Simulation summary

Pb5Ge3O8 [I4mm, no. 107]
functional: r²SCAN
direction-averaged hole mass mh (harmonic mean): 1.535 m_0
median energy of optical excitations: 5.222 eV

Mg2Pb3Se3S2 [Imm2, no. 44], uniaxial strain ∥ [100]: +1.5%, transverse dimensions constant
functional: r²SCAN
direction-averaged hole mass mh (harmonic mean): 0.296 m_0
strain energy: 1.680 meV/atom
axial stress under uniaxial loading (tensile positive): 1.471 GPa

In5Ga3Se8 [P3m1], -1% uniaxial strain along [11-20]
functional: rev-vdW-DF2
direction-averaged hole mass mh (harmonic mean): 0.257 m_0
strain energy: 0.576 meV/atom
axial stress under uniaxial loading (tensile positive): -0.630 GPa

Ba2GeSe2S2 [P2_1/m, no. 11]
functional: GLLB-SC
remark: doubtful
direction-averaged hole mass mh (harmonic mean): 0.510 m_0

C3H5N3O8 [Cmc21], -1.5% biaxial strain in the (001) plane
functional: LDA
remark: doubtful
direction-averaged hole mass mh (harmonic mean): 5.834 m_0

RhC6N6H3 [P-31m, no. 162], -1.2% biaxial strain parallel to (0001)
functional: GGA-PBEsol
direction-averaged hole mass mh (harmonic mean): 2.704 m_0
strain energy: 0.313 meV/atom
mean in-plane stress σ∥ (positive = tensile): -0.184 GPa

LuCuP2Se6 [P-31c, no. 163]
functional: rev-vdW-DF2
direction-averaged hole mass mh (harmonic mean): 1.173 m_0

Lu3CuO6 [P-1, no. 2], +1.5% uniaxial strain parallel to [010]
functional: r²SCAN
remark: doubtful
direction-averaged hole mass mh (harmonic mean): 1.346 m_0

CdBe4S3Te2 [Imm2, no. 44], under +3.38% shear between [001] and [100]
functional: r²SCAN
direction-averaged hole mass mh (harmonic mean): 0.456 m_0
strain energy: 3.378 meV/atom
shear component of the stress tensor: 1.635 GPa

Mg2LiAlTe4 [I-42m]
functional: rSCAN
direction-averaged hole mass mh (harmonic mean): 0.565 m_0

Sn3P4 [P-43m, no. 215], +0.8% biaxial strain parallel to (111)
functional: r²SCAN
direction-averaged hole mass mh (harmonic mean): 0.421 m_0
median energy of optical excitations: 3.807 eV
strain energy: 1.100 meV/atom
mean in-plane stress σ∥ (positive = tensile): 0.898 GPa

InGaSTe [Ima2, no. 46], pressurized to 4.5 GPa
functional: HSE
remark: doubtful: the gap is so narrow that the bands may be inverted
direction-averaged hole mass mh (harmonic mean): 0.183 m_0

C8H8N18O8 [P-1, no. 2], (001) biaxial strain, ε∥ = +2%, ε⊥ = 0
functional: r²SCAN+D3(BJ)
remark: doubtful: the result may have an error that comes from the set-up or the analysis
direction-averaged hole mass mh (harmonic mean): 5.417 m_0

ordered Mg0.5Hg0.5S [P3m1, no. 156]
functional: GGA-PBEsol
direction-averaged hole mass mh (harmonic mean): 0.298 m_0
polycrystalline shear modulus in the Voigt-Reuss-Hill approximation: 16.09 GPa
aggregate Young's modulus Y (VRH): 44.22 GPa
single-crystal elastic constant C11: 82.60 GPa
single-crystal elastic constant C12: 51.43 GPa

LaScAl2O6 [P4/mmm, no. 123]
functional: GGA-PBEsol
direction-averaged hole mass mh (harmonic mean): 0.828 m_0

C2H8ZnN2O4Te2 [P2_1/c, no. 14], pressurized to 8 GPa
functional: r²SCAN+rVV10
remark: doubtful
direction-averaged hole mass mh (harmonic mean): 0.813 m_0

ordered Cd0.2Zn0.8O [Immm, no. 71], +1.5% uniaxial strain parallel to [010]
functional: GGA-PBEsol
remark: doubtful: the gap is so narrow that the bands may be inverted
direction-averaged hole mass mh (harmonic mean): 1.052 m_0

LaSO [Cmce, no. 64], -1.2% biaxial strain parallel to (010)
functional: PBEsol+D3(BJ)
remark: doubtful
direction-averaged hole mass mh (harmonic mean): 0.933 m_0

Ba2Ca2PBiS [I4mm]
functional: rSCAN
direction-averaged hole mass mh (harmonic mean): 0.284 m_0

Sr2ScAuO6 [Fm-3m, no. 225]
functional: mTASK
remark: doubtful
direction-averaged hole mass mh (harmonic mean): 2.264 m_0

C10H4N2S2 [P-1], at 4 GPa
functional: GLLB-SC
direction-averaged hole mass mh (harmonic mean): 1.270 m_0

NaLiZrF6 [P312, no. 149]
functional: GGA-PBEsol
remark: doubtful
direction-averaged hole mass mh (harmonic mean): 6.849 m_0

ZnGaNO [Pca2_1, no. 29], -1.5% uniaxial strain parallel to [100]
functional: r²SCAN
direction-averaged hole mass mh (harmonic mean): 0.514 m_0
strain energy: 1.721 meV/atom
axial stress under uniaxial loading (tensile positive): -3.064 GPa

ZnAl2SnO6 [R3, no. 146], R3-type order, 77% pairs of dissimilar atoms
functional: GGA-PBEsol
direction-averaged hole mass mh (harmonic mean): 2.172 m_0
ΔE relative to the R3 ordered structure (100% unlike pairs): 6.075 meV/atom